With r2SCAN, we obtain for Ta2AsP (Imm2) a density of states within about 0.4 eV of the Fermi level of 0.175 states/eV per atom. With PBE, we obtain for a neutral vacant C site (VC) in Nb2C (P-3m1, No. 164) (27-atom cell) a density of states within about 0.4 eV of the Fermi level of 0.600 states/eV per atom. With PBE+D3(BJ), we obtain for the neutral Sb self-interstitial (Sb_i) in BiSb3Te6 (Cm, No. 8) (30-atom cell) a density of states within about 0.4 eV of the Fermi level of 0.281 states/eV per atom. Calculations on neutral antisite Te on the Se sublattice (TeSe) (site 1 of 3) in ordered NbSe1.5Te0.5 (P3m1, No. 156) (under +1% of biaxial strain in the (0001) plane, 24-atom cell) with LDA yield a density of states within about 0.4 eV of the Fermi level of 0.674 states/eV per atom. Calculations on Pt2SSe3 (Pm) with LDA (VWN) yield a density of states within about 0.4 eV of the Fermi level of 0.241 states/eV per atom. Calculations on NiPt3Ge2Si2 (Pm, No. 6) with PBE yield a density of states within about 0.4 eV of the Fermi level of 0.298 states/eV per atom and an energy of mixing from Ni2GeSi and Pt2GeSi in the P21/m structure of -12.35 meV/atom. Calculations on the (110) surface plane of alpha-WB (I41/amd, No. 141) (4.4 Å film) with r2SCAN yield a density of states within about 0.4 eV of the Fermi level of 0.394 states/eV per atom. Calculations on a neutral vacant Ge site (VGe) (site 2 of 2) in ordered Ba0.5Sr0.5Rh2Ge2 (C2/m, No. 12) (30-atom cell) with PBEsol yield a density of states within about 0.4 eV of the Fermi level of 0.378 states/eV per atom. With GFN1-xTB (tight binding), we obtain for a neutral vacant C site (VC) (next to 3 Ge and 1 Si) in Si2CGe (Pm, No. 6) (32-atom cell) a density of states within about 0.4 eV of the Fermi level of 0.225 states/eV per atom. With TPSS, we obtain for LiFeP (P4/nmm, No. 129) a density of states within about 0.4 eV of the Fermi level of 0.496 states/eV per atom. Calculations on Ag substituting for Ni (next to 4 Fe, 4 Mn and 4 Ni) in Mn2Fe3Ni7 (Fmmm) (14.3% Ag) with r2SCAN+rVV10 yield a density of states within about 0.4 eV of the Fermi level of 0.642 states/eV per atom, a spin polarisation near the Fermi level of -56.33 %, a net spin moment of the cell of 21.17 μB and a largest spin moment on one atom of 3.677 μB. Calculations on a neutral Ga vacancy (site 3 of 3) in InGaTe2 (Pm) (24-atom cell) with rev-vdW-DF2 (remark: doubtful) yield a density of states within about 0.4 eV of the Fermi level of 0.346 states/eV per atom. With vdW-DF-cx, we obtain for VMoSTe3 (P3m1, No. 156) a density of states within about 0.4 eV of the Fermi level of 0.348 states/eV per atom, a spin polarisation near the Fermi level of -17.05 % and a largest spin moment on one atom of 0.987 μB. Calculations on Nb incorporated on the Zr sublattice (NbZr) in ZrNi4Zn (F-43m, No. 216) (1 in 4) with PBE yield a density of states within about 0.4 eV of the Fermi level of 0.726 states/eV per atom. Calculations on Ga substituting for Al (site 1 of 2) in Li9Al4 (P-1) (1 in 8) with PBEsol yield a density of states within about 0.4 eV of the Fermi level of 0.260 states/eV per atom. With r2SCAN, we obtain for Cd substituting for Ag in alpha′-Ag3In (Pm-3m) (1 in 24) a density of states within about 0.4 eV of the Fermi level of 0.287 states/eV per atom. Calculations on Hg incorporated on the Au sublattice (HgAu) in L12 AuCu3 (1 in 8) with PBE yield a density of states within about 0.4 eV of the Fermi level of 0.312 states/eV per atom. With AM05, we obtain for NbC (P63/mmc, No. 194) a density of states within about 0.4 eV of the Fermi level of 0.486 states/eV per atom. With PBE, we obtain for Ta incorporated on the Sn sublattice (TaSn) in ordered Sn0.5Ge0.5 (R-3m, No. 166) (1 in 14) (remark: doubtful) a density of states within about 0.4 eV of the Fermi level of 0.227 states/eV per atom. With PW91, we obtain for BaMg2Sb2 (P4/nmm) a density of states within about 0.4 eV of the Fermi level of 0.367 states/eV per atom. With GFN1-xTB (tight binding), we obtain for neutral antisite Nb on the W sublattice (NbW) (next to 3 S and 3 Se) in ordered NbWS2.5Se1.5 (P3m1, No. 156) (48-atom cell) a density of states within about 0.4 eV of the Fermi level of 0.628 states/eV per atom. Calculations on a neutral vacant O site (VO) (next to 2 Nb and 1 Zr) in ordered Hf0.5Zr0.5NbO4 (Pm, No. 6) (24-atom cell) with LDA yield a density of states within about 0.4 eV of the Fermi level of 0.418 states/eV per atom. Calculations on a substitutional Zn dopant (ZnCu) in hcp Cu (under -1.2% of biaxial strain in the (0001) plane, 4.17% Zn) with PBE yield a density of states within about 0.4 eV of the Fermi level of 0.329 states/eV per atom. With rev-vdW-DF2, we obtain for a neutral vacant S site (VS) (site 4 of 4) in NbW2SnS8 (P-6m2, No. 187) (36-atom cell) (remark: doubtful: the cells may differ in a second way, such as a distortion that only some of them made, so their differences needn't come from the stated change) a density of states within about 0.4 eV of the Fermi level of 0.241 states/eV per atom. Calculations on B incorporated on the C sublattice (BC) (site 1 of 2) in Si3CGe2 (Cm, No. 8) (1 in 6) with optB88-vdW yield a density of states within about 0.4 eV of the Fermi level of 0.109 states/eV per atom. Calculations on neutral antisite C on the N sublattice (CN) in Zr2CN (P4/mmm, No. 123) (32-atom cell) with PBE yield a density of states within about 0.4 eV of the Fermi level of 0.218 states/eV per atom. Calculations on B incorporated on the C sublattice (BC) in ZrNbCN (R3m, No. 160) (25% B) with LDA yield a density of states within about 0.4 eV of the Fermi level of 0.333 states/eV per atom. With LDA, we obtain for Sb incorporated on the Ta sublattice (SbTa) in TaMoS2Se2 (P3m1, No. 156) (1 in 4) a density of states within about 0.4 eV of the Fermi level of 0.251 states/eV per atom. Calculations on Bi incorporated on the Pt sublattice (BiPt) in PdPtSTe (Pmm2, No. 25) (25% Bi) with PBEsol (remark: doubtful: the average over energy may be far from the value at the Fermi level itself, and can even change the other way) yield a density of states within about 0.4 eV of the Fermi level of 0.260 states/eV per atom. With LDA, we obtain for Sb incorporated on the S sublattice (Sb_S) in WVS2Se2 (P-6m2, No. 187) (1 in 8) a density of states within about 0.4 eV of the Fermi level of 0.533 states/eV per atom, a spin polarisation near the Fermi level of -1.33 %, a net spin moment of the cell of 0.410 μB and a largest spin moment on one atom of 0.110 μB. With PBE, we obtain for Nb incorporated on the Hf sublattice (NbHf) in Hf2Zr3Al (R32, No. 155) (1 in 8) a density of states within about 0.4 eV of the Fermi level of 0.908 states/eV per atom. With r2SCAN, we obtain for CuAl2-type Zr2Rh a density of states within about 0.4 eV of the Fermi level of 1.186 states/eV per atom.